At the r²SCAN level, trigonal Ta2Os (space group P-3m1, #164) shows a calculated density of 18.52 g/cm^3, a ⟨dNN⟩ of 2.741 angstrom, an a of 4.469 angstrom, a unit-cell parameter c of 2.862 angstrom and a mean distance d_avg of the 14 nearest atoms from the Ta site of 2.962 angstrom.
According to GGA-PBEsol, rhombohedral FeCo3Au3 (space group R3m, #160) has a calculated density of 14.19 g/cm^3, a ⟨dNN⟩ of 2.578 angstrom, an a of 2.742 angstrom, a unit-cell parameter c of 44.40 angstrom and a mean distance d_avg of the 12 nearest atoms from the Au site of 2.718 angstrom.
According to r²SCAN, orthorhombic AgZnGa2 (space group Cmcm, #63) has a calculated density of 7.346 g/cm^3, a ⟨dNN⟩ of 2.547 angstrom, an a of 3.993 angstrom, a unit-cell edge length b of 8.905 angstrom, a unit-cell parameter c of 7.953 angstrom and a mean distance d_avg of the 9 nearest atoms from the Ag site of 2.690 angstrom.
According to r²SCAN, triclinic Cu2CdSnS3Se (space group P1, #1) has a calculated density of 5.032 g/cm^3 and a ⟨dNN⟩ of 2.364 angstrom.